Calculated properties

compound	symmetry	system	functional	remark	result
diamond cubic Si	Fd-3m	Bi on Si's site next to Bi on Si's site, net spin 0 μB at charge +2 and 1 μB at charge +1	HSE06	one charge is never the lowest (negative U); the pair isn't bound at some charges; depends on the cell's size	mass-weighted displacement ΔQ between charge states +2 and +1 0.43 amu^½ Å; largest single-atom relaxation between charge states +2 and +1 0.02 angstrom
α-quartz silicon(IV) oxide	-	nearest-neighbor Zr<sub>Si</sub>–Al<sub>Si</sub> pair, total magnetic moment 1 μB for q = 0 and 0 μB for q = -1	r2SCAN	the pair isn't bound at some charges	mass-weighted displacement ΔQ between charge states 0 and -1 2.72 amu^½ Å; largest single-atom relaxation between charge states 0 and -1 0.32 angstrom